Q: What does GGA-PBEsol give for ZrNbO4 (P4/mmm, tetragonal) (+2.25% shear strain between [110] and [001])?
A: The density of states within about 0.2 eV of the Fermi energy is 0.718 states/eV per atom, the energy difference ΔE with respect to the unstrained lattice is 1.039 meV atom⁻¹ and the shear stress σs is 1.423 GPa.

Task: estimate the GGA-PBE result for LiAg (R-3m, rhombohedral) (on the lattice of LiCu).
Answer: density of states within about 0.2 eV of the Fermi energy 0.300 states/eV per atom and average vF 10.44 10⁵ m/s

Q: What does rSCAN give for ordered Ta0.25Nb0.75N (P-6m2, hexagonal) (+1.5% biaxial strain in the (10-10) plane, other dimensions held)?
A: The density of states within about 0.2 eV of the Fermi energy is 0.177 states/eV per atom.

Q: What does GFN1-xTB (tight binding) give for NbS2 (P-3m1, trigonal)?
A: The density of states within about 0.2 eV of the Fermi energy is 1.105 states/eV per atom and the average vF is 2.090 10⁵ m/s.

Q: What does GGA-PBEsol give for Al2PbSnO6 (P4/mmm) (remark: doubtful)?
A: The density of states within about 0.2 eV of the Fermi energy is 0.337 states/eV per atom.

Task: estimate the r²SCAN+D3(BJ) result for SnSi2 (P6/mmm, hexagonal).
Answer: density of states within about 0.2 eV of the Fermi energy 0.512 states/eV per atom, average vF 10.93 10⁵ m/s and energy relative to the I41/amd phase 198.1 meV atom⁻¹

Q: What does r²SCAN give for Ir2PtNiSi4 (Pm, monoclinic) (-2% biaxial strain in the (100) plane)?
A: The density of states within about 0.2 eV of the Fermi energy is 0.238 states/eV per atom, the energy difference ΔE with respect to the unstrained lattice is 14.03 meV atom⁻¹ and the mean in-plane normal stress in the tension-positive convention is -8.032 GPa.

Q: What does GGA-PBEsol give for CoNiSi2 (Pmn21, orthorhombic) (+3% biaxial strain in the (100) plane)?
A: The density of states within about 0.2 eV of the Fermi energy is 0.384 states/eV per atom, the energy difference ΔE with respect to the unstrained lattice is 8.094 meV atom⁻¹ and the mean in-plane normal stress in the tension-positive convention is 4.163 GPa.

Task: estimate the DFT-LDA result for NbReS2Se2 (P-6m2, hexagonal) (+1.5% biaxial strain in the (0001) plane).
Answer: density of states within about 0.2 eV of the Fermi energy 0.690 states/eV per atom

Q: What does GGA-PBEsol give for Zr2AgC (P63/mmc, hexagonal) (-0.5% biaxial strain in the (0001) plane)?
A: The density of states within about 0.2 eV of the Fermi energy is 0.787 states/eV per atom, the energy difference ΔE with respect to the unstrained lattice is 0.659 meV atom⁻¹ and the mean in-plane normal stress in the tension-positive convention is -1.352 GPa.

Q: What does GGA-PBEsol give for ZrSiCSn (Pmn21, orthorhombic) (on the lattice of GeSiCSn)?
A: The density of states within about 0.2 eV of the Fermi energy is 0.453 states/eV per atom.

Q: What does GGA-PBE give for Ta2Cu (P4/mmm)?
A: The density of states within about 0.2 eV of the Fermi energy is 0.634 states/eV per atom, the average vF is 4.451 10⁵ m/s, the GH is 48.00 GPa, the Young's modulus (Voigt–Reuss–Hill average) is 131.1 GPa, the C11 is 231.6 GPa and the C12 is 133.1 GPa.

Q: What does GGA-PBE give for ZrMoN2 (R-3m, rhombohedral) (+3.6% shear strain between [11-20] and [0001])?
A: The density of states within about 0.2 eV of the Fermi energy is 0.548 states/eV per atom, the average vF is 4.719 10⁵ m/s, the energy difference ΔE with respect to the unstrained lattice is 8.564 meV atom⁻¹ and the shear stress σs is 6.839 GPa.

Q: What does GGA-PBEsol give for YPtBi (P42/mmc)?
A: The density of states within about 0.2 eV of the Fermi energy is 0.524 states/eV per atom.

Task: estimate the LDA (VWN) result for GeZn2PSb (P4mm, tetragonal) (at 6 GPa).
Answer: density of states within about 0.2 eV of the Fermi energy 0.354 states/eV per atom

Q: What does DFT-LDA give for MnSnBi (Fmmm, orthorhombic) (-2.25% biaxial strain in the (010) plane)?
A: The density of states within about 0.2 eV of the Fermi energy is 0.583 states/eV per atom, the spin polarization near the Fermi level is -7.77 %, the max. atomic spin moment ms is 3.212 Bohr magnetons, the energy difference ΔE with respect to the unstrained lattice is 8.752 meV atom⁻¹ and the mean in-plane normal stress in the tension-positive convention is -3.025 GPa.

Task: estimate the PW91 result for AuCu (P4/mmm, tetragonal) (on the lattice of NiCu).
Answer: density of states within about 0.2 eV of the Fermi energy 0.205 states/eV per atom and average vF 12.65 10⁵ m/s

Task: estimate the r²SCAN result for KTiSe2 (R3m, rhombohedral) (-3% biaxial strain in the (0001) plane).
Answer: density of states within about 0.2 eV of the Fermi energy 0.309 states/eV per atom, average vF 2.459 10⁵ m/s, spin polarization near the Fermi level 69.30 % and max. atomic spin moment ms 0.828 Bohr magnetons

Q: What does optB86b-vdW give for ordered Ta0.5Nb0.5C (P4/mmm, tetragonal)?
A: The density of states within about 0.2 eV of the Fermi energy is 0.343 states/eV per atom, the average vF is 8.476 10⁵ m/s, the GH is 213.8 GPa, the Young's modulus (Voigt–Reuss–Hill average) is 524.9 GPa, the C11 is 593.5 GPa and the C12 is 236.0 GPa.

Q: What does r²SCAN give for AlP (P63/mmc)?
A: The density of states within about 0.2 eV of the Fermi energy is 0.104 states/eV per atom.

Task: estimate the GGA-PBE result for ZrNb2TiSi4 (Pmm2, orthorhombic).
Answer: density of states within about 0.2 eV of the Fermi energy 0.563 states/eV per atom

Task: estimate the GGA-PBE result for Fe2PBr (R-3m, rhombohedral) (at 3 GPa) (remark: doubtful).
Answer: density of states within about 0.2 eV of the Fermi energy 0.553 states/eV per atom and spin polarization near the Fermi level -46.75 %

Q: What does GGA-PBE give for MgCu3O4 (P-43m, cubic) (at 8 GPa) (remark: doubtful)?
A: The density of states within about 0.2 eV of the Fermi energy is 0.826 states/eV per atom and the spin polarization near the Fermi level is -34.08 %.

Task: estimate the GGA-PBEsol result for TiTa2NbC4 (R3m, rhombohedral) (+2% biaxial strain in the (0001) plane, other dimensions held).
Answer: density of states within about 0.2 eV of the Fermi energy 0.330 states/eV per atom, energy difference ΔE with respect to the unstrained lattice 19.35 meV atom⁻¹ and mean in-plane normal stress in the tension-positive convention 13.95 GPa